Within DFT-r2SCAN, tetragonal Ti<sub>5</sub>Ga<sub>2</sub>N [I4/mmm, no. 139] is found to have a volume of 14.5 Å³/atom.
Within a dielectric-dependent hybrid+SOC, the La<sub>0.5</sub>Bi<sub>0.5</sub>ScO<sub>3</sub>/SrZrO<sub>3</sub> heterojunction (substrate: La<sub>0.5</sub>Bi<sub>0.5</sub>ScO<sub>3</sub>(001)) is found to have a hole barrier from the first layer into the second of 1.19 eV, a computed first layer's gap of 3.84 eV and a computed second layer's gap of 5.88 eV.
orthorhombic CoNi [Pmma, no. 51] was studied in DFT-r2SCAN, where its magnetic moment equals 1.32 μB/atom. In experiments on Co0.5Ni0.5 (alloy, fcc, Fm-3m), the saturation moment per atom is 1.173 μB (298 K).
Pm-3m FeCo(110) on Fd-3m C(110) was studied in r2SCAN+rVV10 with HSE06 band edges (remark: this method failed a lab check: a barrier's change between two metals on one substrate), where its electron barrier equals 4.03 eV and its hole barrier equals 1.27 eV.
Within DFT-r2SCAN, cubic Ti<sub>4</sub>W<sub>2</sub>O [Fd-3m, no. 227] is found to have a magnetic moment of 0.00 μB/atom.
the TaN (10-11) [P-62m]/cubic ZrO<sub>2</sub> (110) interface was studied in r2SCAN+rVV10 (remark: this method failed a lab check: work of separation), where its work of separation equals 1.96 J/m².
the SrS (100)/BaMg<sub>2</sub>Bi<sub>2</sub> (0001) interface was studied in r2SCAN+rVV10, where its work of separation equals 0.777 J/m², its shortest distance across equals 2.58 Å and its interface dipole equals -1.29 eV.
Within r2SCAN+rVV10, the TmIn<sub>3</sub> (100)/Cu (100) interface, coincidence cell 2 is found to have a work of separation of 2.50 J/m², a shortest distance across of 2.52 Å and a contact potential of -0.969 eV.